First-principles data

- Ti(NMe2)4 adsorbed on bare rutile TiO2(110), molecularly adsorbed at 0.87 per nm²: r2SCAN+rVV10 (remark: not checked against measurements; partly dissociated, with a bond stretched by over 18%; depends on the slab's thickness; at best metastable, as a reacted form is lower in r2SCAN+rVV10) electronic adsorption energy ΔE_ads, exothermic negative -1.47 eV
- H2 on TaSi2(10-12) with Si termination and an Cl precoverage of 5.2 per nm², in-plane cell area 1.53 nm²: rev-vdW-DF2 (remark: this method missed its lab check on clean surfaces) adsorbate binding energy (negative = attractive) -0.07 eV, change in E_ads with respect to the pristine surface (positive = less strongly bound) -0.01 eV
- SiMe3(NMe2) adsorbed on bare WC(0001), ending in W, molecularly adsorbed at 1.14 per nm²: rev-vdW-DF2 (remark: the same calculation in r2SCAN+rVV10 missed its lab check; at best metastable, as a reacted form is lower in r2SCAN+rVV10) electronic adsorption energy ΔE_ads, exothermic negative -1.15 eV
- AlH3(N(CH3)3)(ads) on Mo(110) at a preadsorbed O coverage of 10.7 nm⁻², in-plane cell area 1.12 nm²: optB88-vdW//rev-vdW-DF2 (remark: the same calculation in rev-vdW-DF2 missed its lab check on clean surfaces; the layer rearranges into a higher form than its reference, and a lower one may exist; an adsorbed state may be short-lived; it may split as it lands; the layer has a lower arrangement that the search missed) adsorbate binding energy (negative = attractive) -2.53 eV, change in E_ads with respect to the pristine surface (positive = less strongly bound) 0.89 eV